DFT results

Compound & Space group & System & Theory & Result \\
\hline
WRu3Al2 & No. 123 & +1% isotropic strain within the (100) plane & r2SCAN+SOC & density of states within about 0.2 eV of the Fermi energy 0.495 states/eV per atom; mean in-plane normal stress in the tension-positive convention 3.818 GPa \\
potassium metagallate & No. 122 & - & HSE06+BSE & lowest direct exciton binding energy 0.556 eV; first bright exciton energy E_X 4.290 eV; refractive index at 589 nm including excitonic effects 1.842 \\
Ti2AlO & No. 194 & - & PBEsol & bulk resistivity at room temperature 80.1 μΩ·cm \\
Y2Mn4SnSi3 & No. 38 & - & SevenNet-l3i5 (machine-learned potential) & polycrystalline transverse sound velocity 2.935 km/s; Debye temperature (elastic) 381.1 K \\